Simulation summary

r2SCAN+rVV10 gives the (110) face of Si2Te (space group I-42m, no. 121) a surface formation energy of 0.56 J/m².
r2SCAN predicts that the (11-21) face of Co3Si2Th (space group P6/mmm, no. 191) has a surface formation energy of 1.75 J/m².
r2SCAN+rVV10 gives the (111) surface of Cs2AgBiCl6 double perovskite (space group Fm-3m) a surface formation energy of 0.28 J/m².
r2SCAN+rVV10 gives the (131) surface of Sc6GaTe3S2 (space group C2/m) a surface formation energy of 0.73 J/m².
r2SCAN gives the (210) face of Cl6NaRb2Y (space group Fm-3m, no. 225) (remark: perhaps lowered by a distortion) a surface formation energy of 0.23 J/m².
r2SCAN predicts that the (331) surface of Co7SnSi16 (space group Fm-3m) (no spin) has a surface formation energy of 1.38 J/m².
r2SCAN predicts that the (100) face of AlHfZn2 (space group P4/mmm, no. 123) has a surface formation energy of 1.96 J/m².
r2SCAN predicts that the (001) face of CdPd4Si2 (space group P4_2/mnm, no. 136) has a surface formation energy of 1.33 J/m².
r2SCAN predicts that the (110) face of Mn2Ni (space group I4/mmm, no. 139) (remark: perhaps lowered by a distortion) has a surface formation energy of 1.64 J/m².
r2SCAN predicts that the (110) surface of rutile ZnF2 (space group P42/mnm) has a surface formation energy of 0.59 J/m².
r2SCAN predicts that the (01-18) surface of Cs2Ag3Bi2 (space group R-3m) has a surface formation energy of 0.14 J/m².
r2SCAN gives the (110) face of GaMg4Pd (space group I422, no. 97) a surface formation energy of 0.91 J/m².
r2SCAN predicts that the (111) face of Mg5Zn6 (space group Cmmm, no. 65) has a surface formation energy of 0.79 J/m².
r2SCAN gives the (20-21) face of CHf2In MAX phase (space group P6_3/mmc, no. 194) a surface formation energy of 2.01 J/m².
r2SCAN+rVV10 predicts that the (100) face of Hg2MgSe3 (space group Imm2, no. 44) has a surface formation energy of 0.41 J/m².
r2SCAN gives the (001) face of Ag7Li (space group P4/mmm, no. 123) a surface formation energy of 0.97 J/m².
r2SCAN gives the (001) face of BaNi2Zn (space group Pmma, no. 51) (spin polarization neglected) a surface formation energy of 0.31 J/m².
r2SCAN gives the (102) face of MoSi4W (space group P4/mmm, no. 123) a surface formation energy of 2.48 J/m².
r2SCAN predicts that the (001) face of Si2Y3 (space group P4/mbm, no. 127) has a surface formation energy of 1.33 J/m².
r2SCAN+rVV10 gives the (121) face of Cu4GeP8 (space group I4_1/a, no. 88) a surface formation energy of 0.99 J/m².
r2SCAN+rVV10 gives the (221) face of Cu2HfRh (space group F-43m, no. 216) a surface formation energy of 2.16 J/m².
r2SCAN gives the (121) face of GdO3V (space group Pnma, no. 62) a surface formation energy of 1.42 J/m².
PBEsol gives the (100) face of perovskite-type BLuRh3 a surface formation energy of 2.38 J/m².
r2SCAN+rVV10 predicts that the (12-1) face of C2HN7O6 (space group P2_1/c, no. 14) has a surface formation energy of 0.17 J/m².